First-principles data

Formula	Space group	System	Theory	Remark	Initial-state Y 3d binding-energy shift from the perfect crystal (one atom 2.4 Å from the defect's centre, the lower in value of 2 sorts there) [eV]	Initial-state Y 3d binding-energy shift from the perfect crystal (one atom 2.4 Å from the defect's centre, the higher in value of 2 sorts there) [eV]	Initial-state Y 3d binding-energy shift from the perfect crystal (one atom 2.6 Å from the defect's centre) [eV]	Initial-state Y 3d binding-energy shift from the perfect crystal (one atom 4.2 Å from the defect's centre) [eV]	Initial-state Y 3d binding-energy shift from the perfect crystal (one atom 4.6 Å from the defect's centre) [eV]	Initial-state Y 3d binding-energy shift from the perfect crystal (one atom 4.7 Å from the defect's centre) [eV]
cubic Y2O3	Ia-3	Si on Y's site next to interstitial H, charge +2, on the Y site with 6 O at 2.25 to 2.33 Å	r2SCAN	such values missed their lab check, which had only other elements	0.68	0.77	0.90	0.81	0.44	0.44